First-principles data

Compound  Symmetry  Case  Theory  r<sub>min</sub>(Ca–Si), charge state q = +1 [angstrom]  Magnitude of the Ca displacement from its lattice site for defect charge +1 [angstrom]  r<sub>min</sub>(Ca–C), charge state q = 0 [angstrom]  Magnitude of the Ca displacement from its lattice site for defect charge 0 [angstrom]  r<sub>min</sub>(Ca–C), charge state q = -1 [angstrom]  Magnitude of the Ca displacement from its lattice site for defect charge -1 [angstrom]
4H-silicon carbide  P6<sub>3</sub>mc  Ca substituting for C, on the 2b site with 4 Si neighbours at a mean 1.88 Å  DD-RSH-CAM  2.41  0.95  2.21  1.50  2.40  0.88